Calculated properties

diamond-cubic Ge in Fd-3m, Mg on Ge's site, at the measured lattice, charge -1, spin 1/2, about Cs symmetry, nucleus: Ge with 4 Ge at 2.45 Å, 3.88 Å from the atom with the most spin, mean of 2 alike
functional: DD-PBE0 on HSE06 geometries
remark: not fully relaxed; probably depends on the cell's size; sensitive to the k-mesh; the isotropic part lacks core polarization
isotropic ⁷³Ge hyperfine constant: -1.92 MHz
b(⁷³Ge) (hyperfine tensor with A∥ = a + 2b): -1.87 MHz

wurtzite aluminum nitride in P63mc, complex formed by a Hf-on-Al substitution and a Ge-on-Al substitution (Hf_Al–Ge_Al), charge +1, spin 1/2, about C1 symmetry, nucleus: Ge with 4 N at 1.91 to 1.94 Å, part of the defect and with the most spin
functional: PBEsol on HSE06 geometries
remark: this charge is never the stable one; the isotropic part lacks core polarization
isotropic ⁷³Ge hyperfine constant: -154 MHz
b(⁷³Ge) (hyperfine tensor with A∥ = a + 2b): -7.58 MHz

argutite (germanium dioxide), Ag-on-Ge substitution (Ag_Ge), charge 0, spin 1/2, about D2h symmetry, nucleus: Ge with 6 O at 1.82 to 1.92 Å, 3.48 Å from the atom with the most spin, mean of 4 alike
functional: HSE06
remark: the isotropic part lacks core polarization
isotropic ⁷³Ge hyperfine constant: 0.55 MHz
b(⁷³Ge) (hyperfine tensor with A∥ = a + 2b): -0.39 MHz

alpha-Al2O3 in R-3c, Ca on Al's site next to Ge on Al's site, charge +1, spin 1/2, about C1 symmetry, nucleus: Ge with 6 O at 1.88 to 1.92 Å, part of the defect, 5.3 Å from the atom with the most spin
functional: DD-PBE0 on HSE06 geometries
remark: the isotropic part lacks core polarization
isotropic ⁷³Ge hyperfine constant: 0.09 MHz
b(⁷³Ge) (hyperfine tensor with A∥ = a + 2b): -0.03 MHz

zinc-blende Si0.5Ge0.5, complex formed by F at an interstitial site and a B-on-Ge substitution (F_i–B_Ge), an ordered alloy, charge -1, spin 1/2, about Cs symmetry, nucleus: Ge with 1 F at 2.24 Å and 3 Si at 2.35 to 2.36 Å, with the most spin
functional: PBEsol on HSE06 geometries
remark: this charge is never the stable one; probably depends on the cell's size; the isotropic part lacks core polarization
isotropic ⁷³Ge hyperfine constant: -53.8 MHz
b(⁷³Ge) (hyperfine tensor with A∥ = a + 2b): -10.9 MHz

cubic diamond (carbon), complex formed by a substitutional O atom and a substitutional Ge atom (O_C–Ge_C), charge +1, spin 1/2, about Cs symmetry, nucleus: Ge with 1 O at 1.77 Å and 3 C at 1.77 to 1.78 Å, part of the defect, 2.73 Å from the atom with the most spin
functional: PBEsol on HSE06 geometries
remark: the isotropic part lacks core polarization
isotropic ⁷³Ge hyperfine constant: 0.62 MHz
b(⁷³Ge) (hyperfine tensor with A∥ = a + 2b): -0.61 MHz